Computed values

Task: estimate the DFT-PBEsol result for MnCu3Fe6Al6 in C2 (under biaxial strain of +1% in the (010) plane, other dimensions fixed).
Answer: theoretical VBM–CBM gap 0.00 eV

Q: What does vdW-DF2 give for Zr3Si5C8 in P3m1?
A: The theoretical VBM–CBM gap is 0.16 eV.